BaPdNiGa in R3m
functional: PBEsol
remark: doubtful
unscreened plasma frequency along c: 2.267 eV